DFT results

We ran GGA-PBEsol on monoclinic BaCoTe2O8 (100) (space group #12) (8.4-Å-thick slab) and found that its total magnetic moment per atom is 0.25 μB/atom.
We ran r²SCAN on FePd3Cu (space group C2/m) and found that its total magnetic moment per atom is 0.76 μB/atom.
We ran HSE on the (001) surface of NiAu (space group P4/nmm) (13.9 Å film) and found that its total magnetic moment per atom is 0.38 μB/atom.
When trigonal VSnGe (space group #153) is calculated with BLYP, the total magnetic moment per atom is 0.10 μB/atom.
We ran r²SCAN+rVV10 on the (100) surface of MnPdNiGa (space group I-4m2) (5.7 Å film) and found that its total magnetic moment per atom is 1.17 μB/atom.
When tetragonal UCuAs2 (100) (space group #129) (3.9-Å-thick slab) is calculated with HSE, the total magnetic moment per atom is 0.41 μB/atom.
When hexagonal CrAl3 (0001) (space group #194) (4.5-Å-thick slab) is calculated with GGA-PBEsol, the total magnetic moment per atom is 0.50 μB/atom.
When orthorhombic MnPd4CuNi3 (space group #42) is calculated with GGA-PBEsol, the total magnetic moment per atom is 0.70 μB/atom.
When tetragonal CaCoF4 (001) (space group #88) (5.5-Å-thick slab) is calculated with DFT-LDA, the total magnetic moment per atom is 0.50 μB/atom.
When the (001) surface of Cr2ZrS4 (space group C2/m) (10.8 Å film) is calculated with DFT-LDA, the total magnetic moment per atom is 0.84 μB/atom.
When a (001) film of Fe2Pd6Ag (about 8 Å thick (on the ordered crystal's own axes)) is calculated with PBEsol+SOC, the total magnetic moment per atom is 0.97 μB/atom.
We ran HSE on tetragonal IrRhCo2 (100) (space group #119) (5.4-Å-thick slab) and found that its total magnetic moment per atom is 1.69 μB/atom.
We ran r²SCAN on monoclinic FeCo2 (110) (space group #12) (13.6-Å-thick slab) and found that its total magnetic moment per atom is 2.23 μB/atom.
We ran HSE06+D3(BJ) on monoclinic MoW3ReS9Te (space group #8) and found that its total magnetic moment per atom is 0.07 μB/atom.
We ran GGA-PBEsol on trigonal RbLiRhF6 (11-20) (space group #149) (5.3-Å-thick slab) and found that its total magnetic moment per atom is 0.11 μB/atom.
When a (100) surface slab of La3Pd (ca. 7 Å thick, outermost lanthanum exchanged for cerium) is calculated with GGA-PBEsol, the total magnetic moment per atom is 0.19 μB/atom.